Simulation summary

* gas-phase reaction GeH3(CF3) → GeH3 + CF3: a collision-limit estimate on ωB97M(2)//PBE0-D3(BJ) (remark: not checked against measurements) log10 of an upper bound on the high-pressure rate constant in s⁻¹ (200 °C) -17.1, log10 of an upper bound on the high-pressure rate constant in s⁻¹ (300 °C) -11.0, log10 of an upper bound on the high-pressure rate constant in s⁻¹ (400 °C) -6.6